Simulation summary

r2SCAN on HSE06 geometries gives a substitutional boron dopant paired with a manganese interstitial in Si (elemental silicon) (charge 0, spin 2, about Cs symmetry, nucleus: Si with 1 B at 2.08 Å and 3 Si at 2.39 Å, 4.32 Å from the atom with the most spin) (remark: the isotropic part lacks core polarization) a ²⁹Si Fermi contact term of -10.3 MHz and a silicon-29 dipolar hyperfine coupling constant (A∥ − A$_{iso}$)/2 of -0.66 MHz.